Calculated properties

According to DFT (LDA), a bilayer of WSiGeN4 (N-Si-N-W-N-Ge-N from the bottom) midway between AbBcBbA BaAcAaB and AbBcBbA CbBaBbC stacking (sites lettered from the bottom, anions in capitals) (remark: not checked against measurements) has an energy relative to AbBcBbA BaAcAaB stacking of 36.91 meV per unit cell, an interlayer spacing between the facing atomic planes of 3.045 Å and an electrostatic potential step (vacuum above minus below) of -991.3 mV. At the r2SCAN on r2SCAN+rVV10 geometries level, intact adsorbed TiI4 on clean (010) face of orthorhombic NiSi (Pnma, shortest axis b) (coverage 0.89 per nm²) (remark: the thin slab distorts; the surface is metastable, as it has a lower form; partly dissociated, with a bond stretched by over 18%; at best metastable, as a reacted form is lower) shows a work function with the adsorbate of 4.83 eV. At the DFT-r2SCAN level, MoP (molybdenum phosphide) [P-6m2] (WC-type structure, in tension along [0001], other stresses relaxed) (remark: past the first instability in r2SCAN) shows a true tensile stress (at 32.5% tensile strain) of 50.1 GPa, a true tensile stress (at 35% tensile strain) of 51.5 GPa, a true tensile stress (at 37.5% tensile strain) of 51.6 GPa, a true tensile stress (at 40% tensile strain) of 51.4 GPa and a true tensile stress (at 42.5% tensile strain) of 49.5 GPa. According to HISS + transition-state theory with r2SCAN prefactors, interstitial H in amorphous In-Ga oxide (In:Ga = 1:2) (180-atom sample no. 1) (remark: a learned potential made the glass; the activation energy is too high, to judge by measurements) has a log10 of the defect's diffusivity in cm²/s (charge +1, at 100 °C) of -20.1, a log10 of the defect's diffusivity in cm²/s (charge +1, at 200 °C) of -16.3, a log10 of the defect's diffusivity in cm²/s (charge +1, at 300 °C) of -13.8 and a log10 of the defect's diffusivity in cm²/s (charge +1, at 400 °C) of -12.0. According to transition-state theory on HSE06-D3(BJ)//r2SCAN+rVV10, the reaction B(C2H5)3(g) + H* → B(C2H5)2* + C2H6(g) (exchange with a surface group; the molecule's C atom bonds to the surface group's H atom, and the rest of the molecule stays on the surface) at a surface N atom on H-covered GaN(000-1) (H on three top atoms in four, 1.05 nm² cell) (remark: not checked against measurements) has a log10 of the rate constant of crossing the barrier in s⁻¹ (from the adsorbed state, 700 °C) of 1.6, a log10 of the rate constant of crossing the barrier in s⁻¹ (from the adsorbed state, 900 °C) of 3.5 and a log10 of the rate constant of crossing the barrier in s⁻¹ (from the adsorbed state, 1100 °C) of 4.8. At the PBE0-D3(BJ)//ωB97X-D3(BJ) level, the reactant complex of the gas-phase oxidative addition Rh(C2H4)Cp + SiHCl3 → RhH(SiCl3)(C2H4)Cp (singlet) (remark: not checked against measurements) shows an enthalpy at 298 K relative to the separated reactants of -59.7 kJ/mol. According to DFT-r2SCAN, a C–Hf defect pair (C_O–Hf_Zr) in monoclinic zirconium dioxide (charge +4, at a 3-fold site of O, C1 symmetry, local vibrational mode: the 2nd highest of 3, an asymmetric O-C-O stretch) (remark: its lab check passed, but had no case like this; the structure may be metastable in r2SCAN) has a harmonic wavenumber of 1189 cm-1, a harmonic wavenumber (¹³C in place of ¹²C at the defect's C) of 1159 cm-1 and a harmonic wavenumber (¹⁸O in place of ¹⁶O at an O 1.32 Å from the defect's C) of 1172 cm-1. According to PBEsol on HSE06 geometries, O on P's site next to Te on P's site in zinc-blende GaP [F-43m] (charge +1, spin 1/2, about C1 symmetry, nucleus: O with 3 Ga at 1.95 to 2.02 Å, part of the defect, 2.93 Å from the atom with the most spin) (remark: this charge is never the stable one) has an isotropic ¹⁷O hyperfine coupling a of -194 MHz, an axial ¹⁷O hyperfine coupling b (A∥ = a + 2b) of -5.72 MHz, a quadrupole coupling eQVzz/h of ¹⁷O of 6.01 MHz and a net spin on the atom (in its Voronoi cell) of 0.097 electrons. According to DFT-PBEsol, the band of the Al-O stretch of OH bonded to two Al and Hf (mixed with the Al-O stretch of OH bonded to two Al; one mode per cell) at the reacting site after the step O-H* + O-Hf(OH)3* → (O)2Hf(OH)2* + H2O (earlier: HfCl4 binds at O-H and loses Cl as HCl, then H2O replaces the grafted group's Cl with OH, releasing HCl (three times)) on α-Al₂O₃(0001) (hydroxylated, bridging OH: 15.3 nm⁻²) (1.4 nm² cell) (remark: not checked against measurements; the product may have lower forms; less sure, as it couples to atoms that were held; rough, from few k-points) has an infrared intensity (per cell, summed over both in-plane directions) of 76 km/mol. At the DFT-HSE06 level, a Si–O defect pair (Si_Hf–Oᵢ) in ferroelectric orthorhombic hafnia (charge +1, spin 1/2, about C1 symmetry, nucleus: O with 1 O at 1.31 Å, 1 Si at 1.81 Å and 1 Hf at 2.87 Å, part of the defect and with the most spin) (remark: the electron may be partly the host's own) shows a principal ¹⁷O hyperfine value (smallest in size) of 44.6 MHz, a principal ¹⁷O hyperfine value (middle in size) of 47.6 MHz, a principal ¹⁷O hyperfine value (largest in size) of -258 MHz and a core-polarization part of the isotropic ¹⁷O hyperfine coupling of 84.8 MHz. At the DFT-r2SCAN level, a pair of hydrogen and nitrogen interstitials in Ir (iridium) [Fm-3m] (108-site supercell) shows a H-N distance (in the most stable configuration found) of 2.20 Å. At the LAK on r2SCAN geometries level, an O atom (bonded to 2 In, 1 Ga and 1 Zn; 2.79 Å from the defect) at an O vacancy (charge +2; the missing O was bonded to 1 In and 2 Zn; nearest metals Zn at 2.0 Å, In at 2.2 Å, Zn at 2.4 Å, Ga at 2.7 Å and Ga at 2.7 Å) in amorphous-phase InGaZnO₄ (remark: such values missed their lab check; a learned potential made the glass) shows a quadrupole coupling C_Q of ¹⁷O of -1.52 MHz.